First-principles data

Crystal & Space group & Functional & Remark & Volume [Å³/atom] \\
\hline
Fe$_3$IrN (iron iridium nitride) & Pm$\bar{3}$m, no. 221 & r²SCAN & doubtful & 11.3 \\